Simulation summary

- orthorhombic BeNi3Si2 (Pnma): DFT-r2SCAN D_calc 6.10 g/cm^3, decomposition energy ΔEd (compound minus competing phases) 137 meV atom⁻¹, cohesive energy 4.90 eV/atom, density of states at the Fermi level 0.27 per eV per atom
- AgZnSiO2(BO3) (I-4): DFT-PBEsol D_calc 3.55 g/cm^3, decomposition energy ΔEd (compound minus competing phases) 118 meV atom⁻¹
- SnHf2N MAX phase (P63/mmc): DFT-r2SCAN D_calc 12.23 g/cm^3, decomposition energy ΔEd (compound minus competing phases) 66 meV atom⁻¹, cohesive energy 6.32 eV/atom, density of states at the Fermi level 0.39 per eV per atom
- tetragonal Ga24Ru8Ba7 (P4/mmm): DFT-r2SCAN D_calc 6.39 g/cm^3, decomposition energy ΔEd (compound minus competing phases) 25 meV atom⁻¹, cohesive energy 3.90 eV/atom, density of states at the Fermi level 0.50 per eV per atom
- tetragonal Pt2Sm5Sb (I4/mcm): DFT-r2SCAN D_calc 9.71 g/cm^3, decomposition energy ΔEd (compound minus competing phases) 16 meV atom⁻¹, density of states at the Fermi level 0.79 per eV per atom
- Zr3N4 (I4132): DFT-r2SCAN D_calc 5.74 g/cm^3, decomposition energy ΔEd (compound minus competing phases) 91 meV atom⁻¹, cohesive energy 6.88 eV/atom [measured: Zr3N4 (cubic (c-Zr3N4), I-43d): density 7.15 g/cm³]
- CuHgPS4 (Pna21): DFT-r2SCAN D_calc 4.84 g/cm^3, decomposition energy ΔEd (compound minus competing phases) -1 meV atom⁻¹, cohesive energy 3.09 eV/atom
- famatinite-type GaIn3As4: DFT-r2SCAN D_calc 5.50 g/cm^3, decomposition energy ΔEd (compound minus competing phases) 9 meV atom⁻¹, cohesive energy 3.08 eV/atom
- monoclinic SiPSe (C2): rev-vdW-DF2 D_calc 3.23 g/cm^3, decomposition energy ΔEd (compound minus competing phases) 24 meV atom⁻¹
- tetragonal Th2Ca2AsSe3 (I4/mmm): r2SCAN+rVV10 D_calc 6.82 g/cm^3, decomposition energy ΔEd (compound minus competing phases) 103 meV atom⁻¹, cohesive energy 5.45 eV/atom, density of states at the Fermi level 0.46 per eV per atom
- Li2Mg30Zn8O39 (P4/mmm): DFT-r2SCAN D_calc 4.20 g/cm^3, decomposition energy ΔEd (compound minus competing phases) 33 meV atom⁻¹, cohesive energy 4.87 eV/atom
- Nd8Y4Mg4O20BrCl3 (P1): r2SCAN+rVV10 D_calc 5.93 g/cm^3, decomposition energy ΔEd (compound minus competing phases) 72 meV atom⁻¹
- CaHgSn (P63mc): DFT-r2SCAN D_calc 7.56 g/cm^3, decomposition energy ΔEd (compound minus competing phases) -44 meV atom⁻¹, cohesive energy 2.53 eV/atom, density of states at the Fermi level 0.12 per eV per atom
- monoclinic BeRuDySi (P21/m): DFT-r2SCAN D_calc 7.73 g/cm^3, density of states at the Fermi level 0.552 per eV per atom
- orthorhombic GaTm3O6 (Cmc21): DFT-r2SCAN D_calc 8.88 g/cm^3, decomposition energy ΔEd (compound minus competing phases) 8 meV atom⁻¹
- Cs2InBr5 (Pnma): r2SCAN+rVV10 D_calc 4.47 g/cm^3, decomposition energy ΔEd (compound minus competing phases) 11 meV atom⁻¹, cohesive energy 3.03 eV/atom
- tetragonal SnRu4Sc2Te (P4/mmm): DFT-r2SCAN D_calc 9.59 g/cm^3, decomposition energy ΔEd (compound minus competing phases) 67 meV atom⁻¹, cohesive energy 5.40 eV/atom, density of states at the Fermi level 0.05 per eV per atom
- CsLuSi4Te10 (I-4): DFT-r2SCAN D_calc 3.64 g/cm^3, decomposition energy ΔEd (compound minus competing phases) 79 meV atom⁻¹, cohesive energy 3.31 eV/atom
- rhombohedral Ir3Co2 (R-3m): DFT-r2SCAN D_calc 17.63 g/cm^3, decomposition energy ΔEd (compound minus competing phases) 12 meV atom⁻¹, cohesive energy 6.15 eV/atom, density of states at the Fermi level 0.66 per eV per atom
- tetragonal PbSr3Se4 (P4/nmm): r2SCAN+rVV10 D_calc 5.43 g/cm^3, cohesive energy 4.42 eV/atom
- monoclinic BeZn3Hg4Se8 (C2): r2SCAN+rVV10 D_calc 6.93 g/cm^3, decomposition energy ΔEd (compound minus competing phases) 26 meV atom⁻¹, cohesive energy 2.62 eV/atom
- hexagonal Nb3MgO6 (P6322): DFT-r2SCAN D_calc 5.62 g/cm^3, decomposition energy ΔEd (compound minus competing phases) 56 meV atom⁻¹, cohesive energy 6.51 eV/atom, density of states at the Fermi level 0.23 per eV per atom
- La3BiO2 (I4/mmm): DFT-r2SCAN D_calc 7.60 g/cm^3, decomposition energy ΔEd (compound minus competing phases) 96 meV atom⁻¹, cohesive energy 5.71 eV/atom, density of states at the Fermi level 0.63 per eV per atom
- monoclinic ZrSi2O6 (C2/c): DFT-r2SCAN D_calc 3.50 g/cm^3, decomposition energy ΔEd (compound minus competing phases) 58 meV atom⁻¹, cohesive energy 6.77 eV/atom